When SrMgSi4 (P6/mmm) is calculated with PET-MAD-S 1.6 (machine-learned potential), the mean atomic volume is 19.5 Å^3/atom.

When neutral V_{Rh} in Ca2Rh3Zn (R-3m) (24-atom supercell, elemental reference states) is calculated with HSE06 (remark: doubtful: it includes the strain energy of another functional's geometry), the formation energy is 1.41 eV.

We ran r²SCAN+D3(BJ) on In2Al3Ga3Te4S4 (Cm) and found that its mixing enthalpy with respect to P3m1 InGa3Te2S2 and P3m1 InAl3Te2S2 is -13.63 meV/atom.

When neutral Ta_{Sn} in Ta6CoSn2 (P31m) (27-atom supercell, elemental reference states) is calculated with LDA (remark: doubtful: it includes the strain energy of another functional's geometry), the formation energy is 1.29 eV.

We ran PBEsol on the MnAl2Ge(001) surface (Cmcm) (d_slab = 15.7 Å) and found that its net spin moment is 0.10 μB per atom.

We ran HSE06 on La2Ir4InGa3 (P-4m2) and found that its D(E) averaged from about 0.4 eV below to about 0.4 eV above EF is 0.357 states/eV per atom, its shear modulus (VRH average) is 37.36 GPa, its Hill Young's modulus EH is 102.8 GPa, its C11 is 195.0 GPa, its C12 is 98.48 GPa and its C13 is 115.1 GPa.

When TiSnPtS6 (Cm) is calculated with OFR2, the calculated smallest valence-to-conduction band gap at the same k-point is 1.029 eV.

When the WRu3(100) surface (I4/mmm) (d_slab = 9.5 Å) is calculated with optB86b-vdW, the E_vac − EF is 4.89 eV.

When a sheet of MnCoTe2 (P-4m2) (1-layer slab) is calculated with HSE06, the D(E) averaged from about 0.2 eV below to about 0.2 eV above EF is 0.172 states/eV per atom and the largest local magnetic moment (spin contribution) is 4.134 μ_B.

When vanadium substituting for tantalum in 1T-TaS2 (P-3m1) (1-in-9 replacement) is calculated with PBEsol+SOC, the D(E) averaged from about 0.4 eV below to about 0.4 eV above EF is 0.440 states/eV per atom, the cell spin magnetic moment is 1.692 μ_B, the largest local magnetic moment (spin contribution) is 1.393 μ_B and the max. abs. orbital moment on a single atom is 0.013 μ_B.

We ran HSE06 on the Au2Ga2Sn(0001) surface (P63/mmc) (d_slab = 6.4 Å) and found that its calculated band gap is 0.00 eV.

We ran r²SCAN+rVV10 on the β-BiFeO3(100) surface (Pnma) (d_slab = 5.5 Å) (remark: not the ground state) and found that its surface energy γ is 0.84 J m-2.